Calculated properties

clean p(2×2)-reconstructed Si₀.₅Ge₀.₅(100) surface with asymmetric dimers, B atom (in BF2; bonded to 2 F, and to Ge of the surface) of reacted BF3 (split into BF2 (on Ge) and F (on Si)), at a coverage of 0.82/nm²
functional: HSE06 ΔSCF on r²SCAN+rVV10 geometries
remark: its lab check passed, but had no case like this; one random arrangement of the alloy; other products may be lower; less sure, as electrons probably drifted into a level that the hole pulls down
B 1s BE (vs. E_vac of the adsorbate-free surface, one-point calibration to experiment): 197.55 eV

α-quartz SiO₂(0001) with a geminal silanol density of 9.7 nm⁻², B atom (bonded to 3 H, and to O of the surface) of intact adsorbed BH3, at a coverage of 0.70/nm²
functional: HSE06 ΔSCF on r²SCAN+rVV10 geometries
remark: its lab check passed, but had no case like this
B 1s BE (vs. E_vac of the adsorbate-free surface, one-point calibration to experiment): 194.52 eV